Computed values

crystal; case; method; remark; BDE(0 K) [eV]
the gas-phase dissociation GeF4(NCMe) → GeF3(NCMe) + F; NCMe: acetonitrile; r2SCAN-D4//ωB97X-D3(BJ); not checked against measurements; 5.14
reaction SiOF(OH)(g) → SiF(OH)(g) + O(g); -; B2GP-PLYP-D3(BJ)//ωB97X-D3(BJ); not checked against measurements; 5.48
gas-phase dissociation YMe2 → YMe + CH3; -; B2GP-PLYP-D3(BJ)//ωB97X-D3(BJ); not checked against measurements; 2.32
reaction RhH(PF3)3(g) → Rh(PF3)3(g) + H(g); -; PBE0-D3(BJ)//ωB97X-D3(BJ); not checked against measurements; 3.06